## amorphous MoO3 with 4.1 OH per nm² (a model of molybdenum's native oxide), carrying the product of O-H* + MoO2Cl2 → O-MoO2Cl* + HCl, reaction MoO2Cl* + H2 → MoHOCl(OH)*, 1.46 nm² cell
rev-vdW-DF2//r2SCAN+rVV10 results
remark: not checked against measurements; one patch of a glass that a learned potential made; the precursor's own reaction is doubtful
activation barrier relative to the adsorbed state: 1.50 eV
transition-state energy relative to the separated reactants: 1.45 eV
energy change of reaction from isolated reactants to adsorbed products: 0.27 eV